Simulation summary

compound & symmetry & method & total magnetic moment per atom [Bohr magnetons per atom] \\
\hline
Mg-Ag-Al compound Mg$_{2}$Ag$_{5}$Al & P4/mmm, No. 123 & r²SCAN & 0.00 \\
calcium rhenium nitride (CaReN$_{3}$) & C2/c, No. 15 & r²SCAN & 0.00 \\